First-principles data

HSE06 (partly with r2SCAN force constants) + T-matrix and Boltzmann transport run on alpha-aluminium oxide, point defect Nb_Al, charge +2, no free-carrier scattering, 1e20 defects/cm³, averaged over directions (remark: the same calculation in r2SCAN missed its lab check on dopants that give free carriers; may not be converged in the phonon mesh) finished: LTC at 300 K with the defect modelled solely by its mass difference ΔM = 30.4 W/m·K
transition-state theory on optB88-vdW//r2SCAN+rVV10 run on bare Ru(0001), reaction [C4H9S]* + Ru(PhEt)(Et-chd) → [C4H9S]Ru(PhEt)* + Et-chd (Ru(PhEt)(Et-chd) = (1-ethyl-1,4-cyclohexadiene)(ethylbenzene)ruthenium) at a full inhibitor layer of butanethiol (bound by BuSH → C4H9S* + ½ H2; 5.7 per nm²), less one molecule per cell,, 1.57 nm² cell, gas at 10 Pa (remark: not checked against measurements; a structure isn't fully relaxed; from a constrained structure, not a true saddle; its electronic state is in doubt; with estimated vibrations) finished: log10 of the rate constant from the adsorbed state in s⁻¹ at 250 °C = -34.2
HSE06 on r2SCAN geometries run on low-density non-crystalline InGaZnO4 (mass density 4.75 g/cm³), O vacancy (charge +1; the missing O was bonded to 1 In and 1 Ga; nearest metals Ga at 1.9 Å, In at 1.9 Å, In at 3.2 Å, Zn at 3.5 Å and Zn at 3.9 Å) (remark: not checked against measurements; a learned potential made the glass; this form is never the stable one in HSE06) finished: RMS field spread σB of the whole In, Ga and H EPR hyperfine pattern about its center of gravity = 173.8 mT, residual In, Ga and H hyperfine-induced ESR width without the dominant nucleus (SD of the full spectrum about its centre) = 39.5 mT, normalized participation ratio of the spin density (~170-atom cell) = 0.042
rev-vdW-DF2//r2SCAN+rVV10 run on NH2-functionalized α-cristobalite SiO2(101) (4.9 groups nm⁻²), reaction N-H* + RuO4 → N-RuO3(OH)*, 1.63 nm² cell (remark: not checked against measurements; the slab has a lower form; the surface is metastable, as it has a lower form) finished: adsorbed-product state energy with respect to the isolated reactants (with annealing of the surface) = 0.43 eV